Computed values

wurtz-stannite Cu2MgSiSe4; r²SCAN; elastic stiffness C11 102 GPa; elastic stiffness C12 51.5 GPa; elastic stiffness C13 42.7 GPa; elastic stiffness C22 97.5 GPa; elastic stiffness C23 41.0 GPa; elastic stiffness C33 120 GPa
rhombohedral Ca2CoWO6 in R3, rhombohedral; r²SCAN+U and HSE06; elastic stiffness C11 264 GPa; elastic stiffness C12 134 GPa; elastic stiffness C13 87.5 GPa; elastic stiffness C33 149 GPa; elastic stiffness C44 59.5 GPa; elastic stiffness C14 5.4 GPa
ScGeTaO6 in P42nm; r²SCAN; elastic stiffness C11 298 GPa; elastic stiffness C12 188 GPa; elastic stiffness C13 148 GPa; elastic stiffness C33 494 GPa; elastic stiffness C44 107 GPa; elastic stiffness C66 219 GPa
Bi2OS2 in Cmc21; r²SCAN; elastic stiffness C44 22.5 GPa; elastic stiffness C55 27.7 GPa; elastic stiffness C66 33.2 GPa